r2SCAN+rVV10 predicts that tetragonal ordered YTe0.8S0.2 [I4/mmm, no. 139] has an electronic density of states N(E_F) with SO coupling of 0.40 per eV per atom.
r²SCAN predicts that tetragonal YRuRhGa2 [I-4m2, no. 119] has an atomic volume of 17.8 Å^3/atom.
r2SCAN+rVV10 predicts that monoclinic La6Sb5P [C2/m, no. 12] has an incompressibility of 60 GPa.
r²SCAN predicts that cubic CaYZnGa [F-43m, no. 216] has a Ga 4p electron count per atom (filled states) of 3.0 and a barycentre of the filled part of the Ga 4p band referenced to the Fermi energy of -1.68 eV.
r2SCAN + spin-orbit coupling gives orthorhombic YBi2TaO7 [Imma, no. 74] a valence-band spin-splitting energy of 0.00 meV, a spin-splitting coefficient α_VB of 0.00 eV Å, a conduction-band spin splitting Δ_c of 0.00 meV and a conduction-band spin-splitting constant α of 0.00 eV Å.
r²SCAN gives monoclinic Sr2Ga3Si2 [C2/m, no. 12] an atomic volume of 23.4 Å^3/atom.
r²SCAN gives Ca3Mg3In8 [Immm] a reflectivity at 450 nm of 70 %, a reflectivity at 550 nm of 68 %, a reflectivity at 633 nm of 66 % and a reflectivity at 650 nm of 65 %.
r2SCAN shifted to the HSE06 gap gives Pb2TiO4 [Pnma] a refractive index along the a axis at 589 nm of 2.24, a refractive index for 589 nm light polarised parallel to the b-axis of 2.27 and a n_c(589 nm) of 2.32.
r2SCAN+rVV10 gives monoclinic PbNp2Br8 [C2/m, no. 12] an E_above_hull of 43 meV atom⁻¹, a cohesive energy of the solid of 3.92 eV atom⁻¹, a mass density of 6.24 g/cm³ and a SOC-corrected formation energy of -1.593 eV atom⁻¹.
r2SCAN+rVV10 gives triclinic C20H34N2NiO10 [P-1, no. 2] a Bader volume averaged over N sites of 8.4 Å³, a Bader volume averaged over H sites of 5.2 Å³, a Bader volume averaged over Ni sites of 8.9 Å³, a Bader volume averaged over C sites of 8.0 Å³ and a Bader volume averaged over O sites of 15.1 Å³.
r²SCAN gives hexagonal YZrPd4Al2 [P-6m2, no. 187] a reflectivity at 450 nm of 46 %, a reflectivity at 550 nm of 37 %, a reflectivity at 633 nm of 43 % and a reflectivity at 650 nm of 47 %.
r²SCAN predicts that hexagonal Mg6HgPb2 [P-62m, no. 189] has a lightness in the CIE L*a*b* color space of 88, a CIELAB a* of -1, a b* coordinate in CIELAB colour space of 2 and a C* of 2.